First-principles data

- GaAl3Sb4 in Pmm2: r²SCAN lattice constant a 4.505 Å, lattice constant b 6.001 Å, lattice constant c 8.372 Å, density 4.679 g/cm³, mean distance to the nearest neighbour 2.689 Å
- V2AsO5 in I41/amd: PBE+U lattice constant a 5.686 Å, lattice constant c 12.70 Å
- Mn3OF5 in C2/m: PBE+U lattice constant a 9.416 Å, lattice constant b 7.133 Å, lattice constant c 7.550 Å, β of the conventional cell 111.5 °
- Sn5Si7 in Cm, No. 8: r²SCAN lattice constant a 18.24 Å, lattice constant b 4.158 Å, lattice constant c 8.373 Å, density 4.246 g/cm³, mean distance to the nearest neighbour 2.483 Å, β of the conventional cell 103.2 °
- InLiO in C2/m, No. 12, pressure: 4 GPa: r²SCAN lattice constant a 6.197 Å, lattice constant b 7.057 Å, lattice constant c 8.426 Å, density 4.969 g/cm³, mean distance to the nearest neighbour 1.970 Å
- Cr10FeSb6 in P-31m, No. 162: GGA-PBE lattice constant a 7.935 Å, lattice constant c 5.440 Å
- InGa3Se2S2 in P3m1, No. 156, +3% uniaxial deformation along [1-100]: PBE+D3(BJ) lattice constant a 3.828 Å, lattice constant c 15.80 Å, density 4.607 g/cm³, mean distance to the nearest neighbour 2.460 Å, shortest distance from In to its first shell of neighbours 2.511 Å, longest distance from In to its first shell of neighbours 2.624 Å
- MgGeO3 in P4mm, at 0.5 GPa: PBE+D3(BJ) lattice constant a 3.489 Å, lattice constant c 4.660 Å, density 4.242 g/cm³, mean distance to the nearest neighbour 1.865 Å, shortest distance from Mg to its first shell of neighbours 2.082 Å, longest distance from Mg to its first shell of neighbours 2.082 Å [experiment: MgGeO3 (ilmenite, R-3) at ambient pressure: density 4.97 g/cm³]
- SiGeN2O in P2_1, No. 4, biaxial ε∥ = -1%, (100) plane: GGA-PBEsol lattice constant a 5.391 Å, lattice constant b 4.938 Å, lattice constant c 5.336 Å, density 3.779 g/cm³, mean distance to the nearest neighbour 1.696 Å, shortest distance from N to its first shell of neighbours 1.723 Å
- La2NiVO6 in P4/mmm, No. 123: GGA-PBEsol lattice constant a 3.821 Å, lattice constant c 7.719 Å, density 7.125 g/cm³, mean distance to the nearest neighbour 2.055 Å
- GeTiO4 in Cmmm: GGA-PBE lattice constant a 6.476 Å, lattice constant b 6.504 Å, lattice constant c 2.917 Å, density 4.988 g/cm³, mean distance to the nearest neighbour 1.928 Å
- Ga3AlSbPAs2 in Pm, No. 6, biaxial ε∥ = +0.75%, (001) plane: GGA-PBEsol lattice constant a 5.750 Å, lattice constant b 4.079 Å, lattice constant c 8.071 Å, density 4.726 g/cm³, mean distance to the nearest neighbour 2.443 Å, shortest distance from Al to its first shell of neighbours 2.399 Å